Calculated properties

At the r2SCAN+rVV10 level, one hydrogen atom adsorbed on a 1T-phase SnS2 monolayer (remark: may depend on the cell and k-mesh) shows a minimum adatom–S distance at the TS of the lowest-barrier hop of 1.67 angstrom, a perpendicular height at the transition state for the most favourable hop, referenced to the clean surface's highest atom of 0.37 angstrom, a Bader partial charge at the lowest-barrier hop's transition state of 0.19 e and an absolute Hirshfeld spin moment of the adatom at the saddle point of the easiest hop of 0.02 μ_B.
According to r2SCAN+rVV10, a single Ti adatom on monolayer MoS2 under 1.5% of biaxial tension (remark: may depend on the cell and k-mesh; functionals disagree on its spin) has a minimum adatom–S distance at the TS of the lowest-barrier hop of 2.31 angstrom, a perpendicular height at the transition state for the most favourable hop, referenced to the clean surface's highest atom of 1.51 angstrom, a Bader partial charge at the lowest-barrier hop's transition state of 1.12 e and an absolute Hirshfeld spin moment of the adatom at the saddle point of the easiest hop of 2.25 μ_B.